r2SCAN gives tetragonal Be5Al6Ge5As16 (space group P-4, tetragonal) an ion-clamped dielectric constant (r²SCAN) of 10.52.
r2SCAN gives rhombohedral Mg2Sn3O8 (space group R-3m, rhombohedral) an ion-clamped dielectric constant (r²SCAN) of 3.58.